Q: What does r²SCAN+U give for Fe7V3O16 (space group Cm, No. 8)?
A: The calculated Eg (direct) is 0.90 eV.

Q: What does HSE give for RaBaFe2O5 (space group C2, No. 5)?
A: The calculated Eg (direct) is 4.14 eV.

Task: estimate the r²SCAN result for YSeF (space group Pnma).
Answer: calculated Eg (direct) 3.61 eV

Q: What does r²SCAN+U+rVV10 give for double perovskite YNMO?
A: The calculated Eg (direct) is 2.37 eV.